Calculated properties

LDA run on tetragonal Zn3TeN4 (I-42m) finished: directionally averaged hole effective mass (harmonic mean) = 0.212 m₀
SCAN run on NaKSeS (P3m1) finished: directionally averaged hole effective mass (harmonic mean) = 1.258 m₀
PBEsol run on rhombohedral Tl2FBr (R-3m) finished: directionally averaged hole effective mass (harmonic mean) = 0.306 m₀, shear modulus (VRH average) = 7.66 GPa, Young's modulus (Voigt–Reuss–Hill average) = 21.14 GPa, C11 = 38.92 GPa, C12 = 24.83 GPa
r2SCAN run on rhombohedral Cd4ZnSe5 (R3m) finished: directionally averaged hole effective mass (harmonic mean) = 0.253 m₀